* Li2EuGeS4 [I-42m]: HSE06+D3 calculated least direct gap 2.07 eV
* Tl₃CuNb₂Se₁₂ [No. 14]: DFT-HSE06 (remark: it relaxed far from the starting structure) calculated least direct gap 1.80 eV